Simulation summary

Compound; Functional; Remark; Electron barrier [eV]; Hole barrier [eV]
GaAs(001) covered by ZrB2; r2SCAN with HSE06 band edges; "this method failed a lab check: a barrier's change between two contacts on one III–V crystal; this method failed a lab check: a barrier's change between two nitrides or other such compounds on Si or Ge"; 0.282; 0.943
hexagonal Zr(10-11) deposited on monoclinic As2Se3(010); r2SCAN+rVV10 with HSE06 band edges; this method failed a lab check: a barrier's change between two metals on one substrate; 1.17; 0.796